Calculated properties

* La₂Se₃ (lanthanum sesquiselenide) in #11, at 600 K: r2SCAN+rVV10 50% thermal conductivity accumulation frequency 44 1/cm, 90% thermal conductivity accumulation frequency 123 1/cm